DFT results

Compound; Case; Functional; Remark; Result
amorphous In-Ga-Zn-O (In:Ga:Zn = 3:2:1); "O atom (bonded to 1 In and 2 Ga; 2.58 Å from the defect) at interstitial H (charge -1; as H on metal; nearest metals Ga at 1.7 Å, Zn at 1.7 Å, Ga at 2.4 Å, In at 2.9 Å and In at 2.9 Å)"; HSE06 on r2SCAN geometries; "such values missed their lab check; a learned potential made the glass; usually not the lowest form at this charge"; quadrupole coupling C_Q of ¹⁷O 4.96 MHz
non-crystalline Ga-Zn oxide of metal composition Ga:Zn = 5:1; "O atom (bonded to 3 Ga; 3.44 Å from the defect) at interstitial H (charge -1; as a hydroxyl; nearest metals Zn at 2.5 Å, Ga at 2.5 Å, Ga at 2.6 Å, Ga at 2.6 Å and Ga at 2.8 Å)"; r2SCAN; "such values missed their lab check; a learned potential made the glass; metals trap two of the electrons"; "quadrupole coupling C_Q of ¹⁷O 4.49 MHz; field-gradient asymmetry η 0.69"
In2O3 in the amorphous state; "O atom (bonded to 4 In; 3.12 Å from the defect) at an O vacancy holding two H (charge +2; as one H on metal and a hydroxyl; the missing O was bonded to 4 In; nearest metals In at 2.0 Å, In at 2.3 Å, In at 2.4 Å, In at 2.9 Å and In at 4.0 Å)"; HSE06 on r2SCAN geometries; "such values missed their lab check; a learned potential made the glass"; quadrupole coupling C_Q of ¹⁷O 3.59 MHz
non-crystalline In-Ga oxide of metal composition In:Ga = 1:5; "O atom (bonded to 3 Ga; 2.94 Å from the defect) at an O vacancy holding one H (charge +1; as H on metal; the missing O was bonded to 3 Ga; nearest metals Ga at 1.9 Å, Ga at 2.2 Å, Ga at 2.5 Å, Ga at 3.4 Å and Ga at 3.4 Å)"; LAK on r2SCAN geometries; "such values missed their lab check; a learned potential made the glass; includes a lasting rearrangement of the glass"; quadrupole coupling C_Q of ¹⁷O -4.64 MHz
non-crystalline In-Zn oxide of metal composition In:Zn = 1:3; "O atom (bonded to 3 In; 3.06 Å from the defect) at an O vacancy with one H 2.4 Å away (charge -1; as H on metal; the missing O was bonded to 1 In and 3 Zn; the metals nearest to the vacant site are In at 1.7 Å, Zn at 1.8 Å, Zn at 2.0 Å, Zn at 2.3 Å and In at 3.3 Å)"; r2SCAN; "such values missed their lab check; a learned potential made the glass; it may ionize in a larger cell; metals trap two of the electrons, and in HSE06 such forms are almost never as stable as charge +1"; "quadrupole coupling C_Q of ¹⁷O 4.67 MHz; field-gradient asymmetry η 0.81"
amorphous In-Ga oxide (In:Ga = 2:1); "O atom (bonded to 2 In and 1 Ga; 3.06 Å from the defect) at interstitial H (charge +1; as a hydroxyl; nearest metals Ga at 2.5 Å, In at 2.7 Å, In at 2.8 Å, Ga at 3.1 Å and In at 3.1 Å)"; HSE06 on r2SCAN geometries; "such values missed their lab check; a learned potential made the glass; includes a lasting rearrangement of the glass"; quadrupole coupling C_Q of ¹⁷O 4.82 MHz
amorphous In-Ga-Zn-O (In:Ga:Zn = 1:1:2); O atom (bonded to 3 In at 2.02 to 2.15 Å), non-defective cell, melt-quench realization 7; r2SCAN; "such values missed their lab check; a learned potential made the glass"; "quadrupole coupling C_Q of ¹⁷O 4.51 MHz; field-gradient asymmetry η 0.45"
amorphous In-Ga-Zn-O (In:Ga:Zn = 2:3:1); O atom (bonded to 1 In, 1 Ga and 1 Zn at 1.81 to 2.10 Å), non-defective cell, melt-quench realization 3; HSE06 on r2SCAN geometries; "such values missed their lab check; a learned potential made the glass"; quadrupole coupling C_Q of ¹⁷O 6.35 MHz
amorphous In-Zn oxide (In:Zn = 2:1); "O atom (bonded to 3 In; 2.98 Å from the defect) at an O vacancy (charge +2; the missing O was bonded to 3 In; nearest metals In at 2.3 Å, In at 2.3 Å, In at 2.4 Å, Zn at 3.1 Å and In at 3.6 Å)"; r2SCAN; "such values missed their lab check; a learned potential made the glass"; "quadrupole coupling C_Q of ¹⁷O 5.83 MHz; field-gradient asymmetry η 0.61"
amorphous In-Ga-Zn oxide (In:Ga:Zn = 1:2:1); "O atom (bonded to 2 In, 1 Ga and 1 Zn; 2.95 Å from the defect) at an O vacancy holding two H (charge +2; as one H on metal and a hydroxyl; the missing O was bonded to 1 In, 1 Ga and 1 Zn; nearest metals Zn at 1.9 Å, Ga at 2.1 Å, In at 2.9 Å, Ga at 3.3 Å and Ga at 3.3 Å)"; LAK on r2SCAN geometries; "such values missed their lab check; a learned potential made the glass"; quadrupole coupling C_Q of ¹⁷O 4.04 MHz
amorphous In-Ga-Zn-O (In:Ga:Zn = 3:1:2); "O atom (bonded to 1 In, 1 Ga and 1 Zn; 3.32 Å from the defect) at interstitial H (charge -1; as a hydroxyl; nearest metals Ga at 2.3 Å, Zn at 2.5 Å, In at 2.6 Å, In at 2.8 Å and Zn at 2.8 Å)"; LAK on r2SCAN geometries; "such values missed their lab check; a learned potential made the glass; it may ionize in a larger cell; metals trap two of the electrons, and in HSE06 such forms are almost never as stable as charge +1"; quadrupole coupling C_Q of ¹⁷O 3.76 MHz
amorphous In-Ga-Zn-O (In:Ga:Zn = 1:4:1); "O atom (bonded to 1 In, 1 Ga and 1 Zn; 2.62 Å from the defect) at interstitial H (charge -1; as H on metal; nearest metals Ga at 1.6 Å, Zn at 1.8 Å, Ga at 2.8 Å, Ga at 2.9 Å and Ga at 3.0 Å)"; HSE06 on r2SCAN geometries; "such values missed their lab check; a learned potential made the glass; usually not the lowest form at this charge"; quadrupole coupling C_Q of ¹⁷O 5.44 MHz
non-crystalline In-Zn oxide of metal composition In:Zn = 1:1; "O atom (bonded to 4 In; 3.45 Å from the defect) at an O vacancy holding one H (charge -1; as H on metal; the missing O was bonded to 1 In and 3 Zn; nearest metals Zn at 2.2 Å, Zn at 2.2 Å, Zn at 2.2 Å, In at 2.3 Å and Zn at 2.7 Å)"; LAK on r2SCAN geometries; "such values missed their lab check; a learned potential made the glass; it may ionize in a larger cell; metals trap two of the electrons, and in HSE06 such forms are almost never as stable as charge +1"; quadrupole coupling C_Q of ¹⁷O 1.39 MHz
non-crystalline In-Zn oxide of metal composition In:Zn = 5:1; "O atom (bonded to 3 In and 1 Zn; 3.34 Å from the defect) at interstitial H (charge -1; as a hydroxyl; nearest metals Zn at 2.5 Å, Zn at 2.7 Å, In at 2.8 Å, In at 2.8 Å and In at 2.9 Å)"; HSE06 on r2SCAN geometries; "such values missed their lab check; a learned potential made the glass; it may ionize in a larger cell; metals trap two of the electrons, and in HSE06 such forms are almost never as stable as charge +1"; quadrupole coupling C_Q of ¹⁷O 2.33 MHz
non-crystalline Ga-Zn oxide of metal composition Ga:Zn = 1:1; "O atom (bonded to 2 Ga and 1 Zn; 2.89 Å from the defect) at interstitial H (charge -1; as a hydroxyl; nearest metals Zn at 2.5 Å, Zn at 2.6 Å, Zn at 3.0 Å, Ga at 3.0 Å and Zn at 3.2 Å)"; LAK on r2SCAN geometries; "such values missed their lab check; a learned potential made the glass; metals trap two of the electrons"; quadrupole coupling C_Q of ¹⁷O 4.20 MHz
amorphous In-Zn oxide (In:Zn = 1:2); "O atom (bonded to 2 In and 2 Zn; 3.84 Å from the defect) at an O vacancy holding one H (charge +1; as H on metal; the missing O was bonded to 2 In and 2 Zn; nearest metals Zn at 1.9 Å, In at 2.1 Å, In at 2.2 Å, Zn at 2.7 Å and Zn at 3.4 Å)"; HSE06 on r2SCAN geometries; "such values missed their lab check; a learned potential made the glass; includes a lasting rearrangement of the glass"; quadrupole coupling C_Q of ¹⁷O 1.64 MHz
non-crystalline Ga-Zn oxide of metal composition Ga:Zn = 2:1; "O atom (bonded to 2 Ga and 1 Zn; 2.76 Å from the defect) at interstitial H (charge +1; as a hydroxyl; nearest metals Ga at 2.3 Å, Ga at 2.5 Å, Ga at 2.5 Å, Ga at 2.7 Å and Zn at 2.8 Å)"; HSE06 on r2SCAN geometries; "such values missed their lab check; a learned potential made the glass; includes a lasting rearrangement of the glass"; quadrupole coupling C_Q of ¹⁷O 5.36 MHz
amorphous In-Ga-Zn oxide (In:Ga:Zn = 3:1:1); O atom (bonded to 2 In and 2 Zn at 1.95 to 2.22 Å), defect-free, quenched sample 7; HSE06 on r2SCAN geometries; "such values missed their lab check; a learned potential made the glass; the sign means little, as η is near 1"; quadrupole coupling C_Q of ¹⁷O -2.62 MHz
amorphous In-Ga-Zn-O (In:Ga:Zn = 10:1:1); "O atom (bonded to 3 In and 1 Ga; 3.14 Å from the defect) at interstitial H (charge -1; as H on metal; nearest metals In at 1.8 Å, Ga at 2.3 Å, In at 2.9 Å, In at 2.9 Å and In at 3.7 Å)"; HSE06 on r2SCAN geometries; "such values missed their lab check; a learned potential made the glass; usually not the lowest form at this charge"; quadrupole coupling C_Q of ¹⁷O 3.02 MHz
non-crystalline In-Ga oxide of metal composition In:Ga = 1:2; "O atom (bonded to 1 In and 2 Ga; 3.22 Å from the defect) at an O vacancy holding one H (charge -1; as H on metal; the missing O was bonded to 3 Ga; nearest metals Ga at 1.6 Å, In at 2.2 Å, Ga at 2.3 Å, Ga at 2.9 Å and Ga at 3.4 Å)"; HSE06 on r2SCAN geometries; "such values missed their lab check; a learned potential made the glass; metals trap two of the electrons, and in HSE06 such forms are almost never as stable as charge +1"; quadrupole coupling C_Q of ¹⁷O 4.34 MHz
non-crystalline Ga-Zn oxide of metal composition Ga:Zn = 1:5; "O atom (bonded to 4 Zn; 3.21 Å from the defect) at an O vacancy holding two H (charge +2; as one H on metal and a hydroxyl; the missing O was bonded to 1 Ga and 3 Zn; nearest metals Ga at 1.8 Å, Zn at 1.9 Å, Zn at 2.5 Å, Ga at 3.2 Å and Zn at 3.2 Å)"; r2SCAN; "such values missed their lab check; a learned potential made the glass"; "quadrupole coupling C_Q of ¹⁷O -0.97 MHz; field-gradient asymmetry η 0.54"
non-crystalline In-Zn oxide of metal composition In:Zn = 1:5; "O atom (bonded to 1 In and 3 Zn; 3.52 Å from the defect) at interstitial H (charge -1; as a hydroxyl; nearest metals Zn at 2.5 Å, Zn at 2.5 Å, Zn at 2.5 Å, Zn at 2.6 Å and Zn at 3.1 Å)"; HSE06 on r2SCAN geometries; "such values missed their lab check; a learned potential made the glass; it may ionize in a larger cell; metals trap two of the electrons, and in HSE06 such forms are almost never as stable as charge +1"; quadrupole coupling C_Q of ¹⁷O 3.18 MHz
amorphous In-Ga-Zn-O (In:Ga:Zn = 2:1:2); "O atom (bonded to 2 In and 1 Zn; 2.76 Å from the defect) at an O vacancy holding two H (charge +2; as one H on metal and a hydroxyl; the missing O was bonded to 1 In, 1 Ga and 1 Zn; nearest metals Ga at 1.7 Å, In at 2.3 Å, Zn at 2.4 Å, In at 3.3 Å and Zn at 3.4 Å)"; LAK on r2SCAN geometries; "such values missed their lab check; a learned potential made the glass"; quadrupole coupling C_Q of ¹⁷O 4.86 MHz
non-crystalline In-Ga oxide of metal composition In:Ga = 3:1; "O atom (bonded to 1 In and 2 Ga; 2.80 Å from the defect) at an O vacancy holding one H (charge +1; as H on metal; the missing O was bonded to 3 In and 1 Ga; nearest metals Ga at 1.8 Å, In at 2.2 Å, In at 2.3 Å, In at 2.8 Å and Ga at 3.4 Å)"; LAK on r2SCAN geometries; "such values missed their lab check; a learned potential made the glass"; quadrupole coupling C_Q of ¹⁷O 5.12 MHz